When BiTa6Sb (110) (space group Pm-3) is calculated with DFT (r2SCAN), the surface formation energy is 1.62 J m-2. When PbGeO4 (001) (space group P2/c) is calculated with DFT (r2SCAN) (remark: may be polar), the surface formation energy is 1.26 J m-2. We ran DFT (PBEsol) on Ta2Zr3N4 (10-13) (space group P63/mmc) and found that its surface formation energy is 2.39 J m-2. When the (010) surface of Hf2TiN (space group Immm) is calculated with DFT (r2SCAN), the surface formation energy is 2.02 J m-2. We ran r²SCAN+rVV10 on NaCl-type SnSe (110) and found that its surface formation energy is 0.36 J m-2. We ran DFT (r2SCAN) on the (213) surface of Mn5B3 (space group I4/mcm) and found that its surface formation energy is 2.55 J m-2. When BeFe4V2Si (211) (space group P4/mmm) (treated as non-magnetic) is calculated with DFT (PBEsol), the surface formation energy is 3.71 J m-2. When PbPd9 (010) (space group Cmmm) is calculated with DFT (r2SCAN), the surface formation energy is 1.32 J m-2.